Computed values

compound; space group; functional; result
Ti₅MnFe₄; P4/mmm; r²SCAN; "NN Ti–Fe separation 2.53 Å; NN Ti–Mn separation 2.56 Å"
NbNi₁₄Ge; P4/mmm; r²SCAN; computed VBM–CBM gap 0.00 eV
Y2W2O7; C2/m; r²SCAN+U; "mh* (19° from c*) 1.7 m₀; hole mass along the b-axis 6.9 m₀"
KFePO₄; P2₁/c; r²SCAN+U; "VB1–VB2 splitting in the spin channel of the VBM 0.00 eV; depth of the opposite-spin valence-band top below the VBM 0.20 eV"
V₄Mn₅Ga; P4/mmm; r²SCAN; magnetic moment per atom 0.00 μB per atom
Ba₅InGa₅; P6̄m2; r²SCAN; "elastic constant C11 49.0 GPa; elastic constant C12 8.8 GPa; elastic constant C13 18.7 GPa; elastic constant C33 55.7 GPa; elastic constant C44 17.0 GPa"
Na₈P₈O₂₄·6H₂O; P1̄; r²SCAN; "NN H–O separation 0.96 Å; NN P–O separation 1.48 Å; NN Na–O separation 2.30 Å"
TiTe; I41md; r²SCAN; ρλ along the worst axis 322 ×10⁻¹⁶ Ω m²
V₃F₁₀; Pmma; r²SCAN+U; "3d orbital population per V atom (occupied states) 2.8; barycentre of the filled part of the V 3d band referenced to the Fermi energy -3.27 eV; 2p orbital population per F atom (occupied states) 5.6; barycentre of the filled part of the F 2p band referenced to the Fermi energy -4.95 eV"
La₄GeSeS₂; P2/m; r²SCAN+rVV10; "imaginary part of the interband dielectric function at 3 eV 5.4; imaginary part of the interband dielectric function at 5 eV 6.0"
Mg₂CrTi₃S₈; R3̄m; r²SCAN; bulk modulus B 82 GPa
La₃BiTe₃; R3̄; r²SCAN+rVV10; "NN La–Te separation 3.20 Å; NN La–Bi separation 3.32 Å"